{"compound": "rhombohedral KTlSe", "space_group": "R3m", "method": "DD-r2SCANH with spin-orbit coupling", "difference between the lowest direct and fundamental band gaps (E_dir − E_g) in DD-r2SCANH [eV]": 0.19}
{"compound": "La2SbO", "space_group": "P4/nmm", "method": "r2SCAN+rVV10", "average volume per atom [Å³/atom]": 26}